orthorhombic SrYAgSTe₂ (Cmcm), neutral Ag_Y, 36-atom cell by r2SCAN → mean outward relaxation of the nearest neighbours around the defect -0.052 angstrom, maximum host-atom displacement 0.330 angstrom
orthorhombic Rb₂Ni₃S₄ (Fmmm), neutral S_Ni (site 2 of 2), 36-atom cell by HSE06 → mean outward relaxation of the nearest neighbours around the defect 0.205 angstrom, maximum host-atom displacement 0.237 angstrom
monoclinic Pb₆Se₅Te (C2/m), neutral Se_Pb (site 1 of 2), 36-atom cell by r2SCAN → mean outward relaxation of the nearest neighbours around the defect 0.053 angstrom, maximum host-atom displacement 0.371 angstrom
cubic Rh₇In (Fm3̄m), neutral V_Rh (next to 2 In and 10 Rh), 32-atom cell by r2SCAN → mean outward relaxation of the nearest neighbours around the defect -0.013 angstrom, maximum host-atom displacement 0.149 angstrom
orthorhombic Ca₃ZnO₄ (Pmn2₁), neutral Zn_Ca (site 1 of 2), 32-atom cell by HSE06 → mean outward relaxation of the nearest neighbours around the defect -0.109 angstrom, maximum host-atom displacement 0.268 angstrom
tetragonal Sr₂Ir₃AgSn₄ (P4̄m2), neutral Ir_Sn (site 2 of 3), 30-atom cell by r2SCAN → mean outward relaxation of the nearest neighbours around the defect -0.097 angstrom, maximum host-atom displacement 0.098 angstrom
tetragonal CrFe₂Pt₉ (P4/mmm), neutral Cr_Fe, 48-atom cell by r2SCAN (remark: not the ground state) → mean outward relaxation of the nearest neighbours around the defect 0.015 angstrom, maximum host-atom displacement 0.028 angstrom
tetragonal La₂Ga₂Sn (P4/mbm), neutral V_Sn, 30-atom cell by r2SCAN → mean outward relaxation of the nearest neighbours around the defect -0.049 angstrom, maximum host-atom displacement 0.098 angstrom
orthorhombic YNi₅B₂ (Immm), neutral V_Y, 32-atom cell by r2SCAN → mean outward relaxation of the nearest neighbours around the defect -0.018 angstrom, maximum host-atom displacement 0.037 angstrom
RuCo2CuAl4 (P4/mmm), neutral Ru vacancy, 32-atom cell by r2SCAN → mean outward relaxation of the nearest neighbours around the defect -0.113 angstrom, maximum host-atom displacement 0.113 angstrom
orthorhombic ordered Cd₀.₇₅Zn₀.₂₅Se₀.₅Te₀.₅ (Amm2), neutral V_Zn, 32-atom cell by r2SCAN → mean outward relaxation of the nearest neighbours around the defect -0.027 angstrom, maximum host-atom displacement 0.212 angstrom
tetragonal CuAl₂Se₄ (P4̄2m), neutral V_Se, 28-atom cell by r2SCAN → mean outward relaxation of the nearest neighbours around the defect 0.670 angstrom, maximum host-atom displacement 0.748 angstrom
monoclinic Cu₂HgSnSe₃Te (Cm), neutral V_Se (site 2 of 2), 32-atom cell by r2SCAN → mean outward relaxation of the nearest neighbours around the defect 0.381 angstrom, maximum host-atom displacement 0.778 angstrom
orthorhombic Pb₇S₅SeTe (Imm2), neutral Te_Pb (site 7 of 7), 28-atom cell by r2SCAN → mean outward relaxation of the nearest neighbours around the defect 0.003 angstrom, maximum host-atom displacement 0.283 angstrom
NiHg4 (Im-3m), neutral Hg-on-Ni antisite, 25-atom cell by r2SCAN → mean outward relaxation of the nearest neighbours around the defect 0.135 angstrom, maximum host-atom displacement 0.138 angstrom
tetragonal SrY₃Zn₄ (P4/mmm), neutral Zn_Sr, 32-atom cell by r2SCAN → mean outward relaxation of the nearest neighbours around the defect -0.159 angstrom, maximum host-atom displacement 0.178 angstrom
tetragonal BaCa₂Ti₂H₁₄ (I4/mmm), neutral V_Ti, 38-atom cell by HSE06 → mean outward relaxation of the nearest neighbours around the defect -0.146 angstrom, maximum host-atom displacement 1.864 angstrom
cubic Cs₂NaInH₆ (Fm3̄m), neutral V_Cs, 40-atom cell by PBEsol → mean outward relaxation of the nearest neighbours around the defect 0.079 angstrom, maximum host-atom displacement 0.143 angstrom
rhombohedral ordered Cd₀.₆₂₅Zn₀.₃₇₅S₀.₇₅Te₀.₂₅ (R3m), neutral V_S (site 5 of 6), 48-atom cell by r2SCAN → mean outward relaxation of the nearest neighbours around the defect -0.443 angstrom, maximum host-atom displacement 0.800 angstrom
rhombohedral ordered GeHf₀.₅Ti₀.₅O₃ (R3m), neutral V_Ge (site 2 of 2), 40-atom cell by r2SCAN → mean outward relaxation of the nearest neighbours around the defect 0.292 angstrom, maximum host-atom displacement 0.818 angstrom
orthorhombic Co₅PtAl₆ (Cmmm), neutral Al_Co (site 3 of 3), 36-atom cell by PBEsol → mean outward relaxation of the nearest neighbours around the defect 0.103 angstrom, maximum host-atom displacement 0.119 angstrom
CdSn3Zn2O6 (Pm), neutral Sn vacancy (site 1 of 3), 24-atom cell by HSE06+D3 → mean outward relaxation of the nearest neighbours around the defect 0.313 angstrom, maximum host-atom displacement 0.786 angstrom
trigonal ordered Zr₀.₂₅Ti₀.₇₅Sb₀.₅P₀.₅ (P3m1), neutral Zr_Sb (next to 3 Ti and 3 Zr), 32-atom cell by r2SCAN → mean outward relaxation of the nearest neighbours around the defect 0.094 angstrom, maximum host-atom displacement 0.178 angstrom
tetragonal HfPtPd₂ (P4/mmm), neutral Hf_Pt, 32-atom cell by r2SCAN → mean outward relaxation of the nearest neighbours around the defect 0.037 angstrom, maximum host-atom displacement 0.135 angstrom